AlInP2 (aluminum indium phosphide) (P-4m2) by MS2 (remark: doubtful: it includes the strain energy of another functional's geometry) => mixing energy relative to AlP and InP in the F-43m structure 14.55 meV per atom
Al3InP4 (aluminum indium phosphide) (P-43m) by MS2 (remark: doubtful: it includes the strain energy of another functional's geometry) => mixing energy relative to AlP and InP in the F-43m structure 11.86 meV per atom